HSE12s gives Ca₂SrSi (P4/mmm) (at the lattice parameters of SrCa₂Ga) a calculated Eg of 0.0 eV.
r2SCAN+rVV10 predicts that TlPbRbBr₆ (P312) (+0.75% (112̄0) biaxial strain) has a calculated Eg of 1.6 eV.
LAK gives W₃ZrB₄ (Pmm2) a calculated Eg of 0.0 eV.
HISS gives ScMgS₂ (R3̄m) a calculated Eg of 0.0 eV.
DFT-LDA gives LiO₈ (Cm) (6 GPa) a calculated Eg of 0.0 eV.
HISS predicts that Zn₂Au₂Pd (R3̄m) has a calculated Eg of 0.0 eV.
WC predicts that LiBSnO₄ (I4̄) has a calculated Eg of 2.9 eV.
HSE06 hybrid DFT gives RhRb₃H₆ (Fm3̄m) (-0.8% axial strain in the [110] direction) a calculated Eg of 4.6 eV.
GFN1-xTB (tight binding) gives SnCGeSi₅ (Pmm2) (strained +2.25% in shear between [001] and [010]) a calculated Eg of 0.0 eV.
GW (G0W0@HSE06) gives KB₃S₅ (P1) (-2.4% axial strain in the [010] direction) a calculated Eg of 4.6 eV.
HISS+SOC gives SnGe₅S₂Te₄ (Cm) a calculated Eg of 0.7 eV.
HSE06 hybrid DFT predicts that HgPb₃STe₃ (Amm2) has a calculated Eg of 1.0 eV.